TPSS run on HfCoVSi2 [I-4m2] finished: DOS at EF = 0.564 states/eV per atom, electron spin polarization in an energy window around EF = -13.24 %, largest single-site spin moment (m_max) = 0.866 Bohr magnetons
DFT (r2SCAN) run on RuSi2 [Fm-3m] finished: DOS at EF = 0.807 states/eV per atom
r2SCAN+rVV10 run on WTa [Cmmm] finished: DOS at EF = 0.720 states/eV per atom, Fermi-surface average of vF = 6.580 10⁵ m/s
DFT (PBE) run on NiCoWMn [Fmmm], +1.5% equibiaxial strain in (001) finished: DOS at EF = 1.254 states/eV per atom
DFT (LDA) run on Au₅Na [P6/mmm] finished: DOS at EF = 0.227 states/eV per atom
optB88-vdW run on Mo finished: DOS at EF = 0.619 states/eV per atom, Fermi-surface average of vF = 7.923 10⁵ m/s
LDA (VWN) run on NbErC₂ [R3̄m] finished: DOS at EF = 2.666 states/eV per atom, Fermi-surface average of vF = 0.666 10⁵ m/s, electron spin polarization in an energy window around EF = -92.55 %, largest single-site spin moment (m_max) = 2.725 Bohr magnetons
DFT (PBEsol) run on MoV₂TaCN₃ [P3m1] finished: DOS at EF = 0.280 states/eV per atom
DFT (PBE) run on La₂O₂In₂Se₃S, isolated sheet finished: DOS at EF = 0.275 states/eV per atom
DFT (LDA) run on Pd3Cd3Sb2 [Pm], +2% biaxial strain in the (010) plane finished: DOS at EF = 0.408 states/eV per atom, strain energy = 4.812 meV/atom, mean in-plane normal stress in the tension-positive convention = 1.842 GPa
DFT (PBE) run on Si₄Ge₃C [P4̄3m], -1.5% axial strain along [111] at fixed cross-section finished: DOS at EF = 0.060 states/eV per atom, strain energy = 2.707 meV/atom, axial stress under uniaxial loading (tensile positive) = -2.990 GPa
DFT (LDA) run on Zr₂HfCN₂ [P3m1], P = 8 GPa finished: DOS at EF = 0.308 states/eV per atom
DFT (PBE) run on ordered Zn₃P₀.₅As₁.₅ [R3̄m] finished: DOS at EF = 0.178 states/eV per atom
DFT (r2SCAN) run on alpha-Ta₂C [P3̄m1], +1.2% equibiaxial strain in (0001) finished: DOS at EF = 0.227 states/eV per atom, Fermi-surface average of vF = 4.820 10⁵ m/s
DFT (LDA) run on SbAuS₃ [R3c], P = 0.5 GPa finished: DOS at EF = 0.547 states/eV per atom
DFT (r2SCAN) run on MoHfN [Pmn2₁] finished: DOS at EF = 0.513 states/eV per atom